Calculated properties

| Crystal | Case | Theory | Remark | Transition level above valence band of 4H-SiC (+1/0) [eV] |
|---|---|---|---|---|
| Si vacancy with added 3 H near the interface of SiO2 on the polar faces of 4H-SiC | 3.2 Å inside 4H-SiC from interface 1, SiO2/4H-SiC on the (0001) Si face | hybrid DFT (HSE06) | one site in one model; one charge is only metastable; this method missed its lab check | -0.35 |